First-principles data

Within r2SCAN, Sc2TiVO6 in R3 (remark: not the ground state) is found to have a formation energy of -3.4 eV atom⁻¹. Within MS1, magnesium beryllium selenide (MgBeSe$_{2}$) in I$\bar{4}$2d (remark: doubtful: it includes the strain energy of another functional's geometry) is found to have a formation energy of -1.1 eV atom⁻¹. When GeO2 (phase not stated) is measured, the formation enthalpy is -580 kJ/mol, or -2 eV/atom (298 K). GeO$_{2}$ in Pna2$_{1}$ was studied in MACE-MPA-0 (machine-learned potential), where its formation energy equals -1.8 eV atom⁻¹. Ag$_{2}$HgSiS$_{3}$Te in Cm was studied in r2SCAN, where its formation energy equals -0.3 eV atom⁻¹. Within HSE06, Ag$_{2}$Nb$_{2}$Se$_{5}$S in Amm2 (remark: doubtful: it includes the strain energy of another functional's geometry) is found to have a formation energy of -0.7 eV atom⁻¹. Within PET-MAD-S 1.6 (machine-learned potential), InGaAlAs3 in P3m1 is found to have a formation energy of -0.5 eV atom⁻¹. Bi$_{2}$Se$_{3}$O$_{10}$ in C2/c was studied in r2SCAN, where its formation energy equals -1.0 eV atom⁻¹. LuScNi$_{2}$Ga$_{4}$ intermetallic in Amm2 was studied in PET-OMat-S (machine-learned potential), where its formation energy equals -0.6 eV atom⁻¹. Within PET-OMat-S (machine-learned potential), RbKMoCl$_{4}$Br$_{2}$ in C2 is found to have a formation energy of -1.5 eV atom⁻¹. Ta$_{2}$CoNi$_{5}$Al$_{4}$ intermetallic in I4/mmm was studied in HSE06, where its formation energy equals -0.5 eV atom⁻¹. Within PBEsol, Ti$_{6}$AsPO in Cm is found to have a formation energy of -1.3 eV atom⁻¹. CaCu$_{3}$Si$_{4}$O$_{12}$ in Im$\bar{3}$ was studied in PBEsol, where its formation energy equals -2.1 eV atom⁻¹.